Al on In's site next to N on O's site in bixbyite In2O3 (Ia-3) (charge 0, spin 1/2, on the In site with 6 O at a mean 2.18 Å, about C1 symmetry, nucleus: In with 1 N at 2.16 Å and 5 O at 2.16 to 2.24 Å, 2.16 Å from the atom with the most spin) was studied in PBEsol on HSE06 geometries, where its quadrupole coupling eQVzz/h of ¹¹⁵In equals -167 MHz and its net spin on the atom (in its Voronoi cell) equals -0.005 electrons.
Within PBEsol on HSE06 geometries, a lithium dopant on a zinc site next to a lithium dopant on a zinc site in IGZO (P2/m, monoclinic) (Ga and Zn ordered in rows, charge -1, spin 1/2, about Cs symmetry, nucleus: In with 6 O at 2.14 to 2.26 Å, 3.06 Å from the atom with the most spin) is found to have a quadrupole coupling eQVzz/h of ¹¹⁵In of 213 MHz and a net spin on the atom (in its Voronoi cell) of -0.002 electrons.